Simulation summary

baddeleyite-type hafnium dioxide, nearest-neighbor V_O–Nb_Hf pair, charge 0, spin 1/2, on the O site with 4 Hf at a mean 2.20 Å, about C1 symmetry, nucleus: Hf with 6 O at 2.03 to 2.24 Å, 3.41 Å from the atom with the most spin | PBEsol on HSE06 geometries | site spin magnetisation (Voronoi-cell integration) 0.015 electrons
diamond cubic elemental silicon, nearest-neighbor Coᵢ–Zn_Si pair, charge -1, spin 1, about C3v symmetry, nucleus: Si with 4 Si at 2.36 to 2.39 Å and 1 Co at 2.78 Å, 2.78 Å from the atom with the most spin, mean of 3 alike | DD-PBE0 on HSE06 geometries | site spin magnetisation (Voronoi-cell integration) -0.001 electrons
4H-carborundum (space group P6₃mc, no. 186), Taᵢ defect, 4H polytype, charge +2, spin 1/2, about Cs symmetry, nucleus: Ta with 6 C at 2.03 to 2.50 Å and 5 Si at 2.26 to 2.51 Å, part of the defect and with the most spin | DD-PBE0 on HSE06 geometries | site spin magnetisation (Voronoi-cell integration) 0.366 electrons
HfZrO4 (space group Pc), Sc on Hf's site next to Y on Hf's site, polar orthorhombic phase, Hf and Zr in alternate (001) planes, charge -1, spin 1/2, about C1 symmetry, nucleus: Y with 7 O at 2.16 to 2.43 Å, part of the defect, 2.43 Å from the atom with the most spin | DD-PBE0 on HSE06 geometries (remark: this charge is never the stable one) | site spin magnetisation (Voronoi-cell integration) 0.005 electrons
monoclinic zirconium oxide, Ru_Zr defect, charge +1, spin 3/2, about C1 symmetry, nucleus: Ru with 6 O at 1.87 to 2.06 Å, part of the defect and with the most spin | DD-PBE0 on HSE06 geometries | site spin magnetisation (Voronoi-cell integration) 2.120 electrons
HfSiO4 (space group I41/amd), vanadium (V, which isn't a vacancy) on Hf's site, charge 0, spin 1/2, about D2d symmetry, nucleus: Hf with 8 O at 2.11 to 2.27 Å, 3.58 Å from the atom with the most spin, mean of 4 alike | PBEsol on HSE06 geometries | site spin magnetisation (Voronoi-cell integration) 0.000 electrons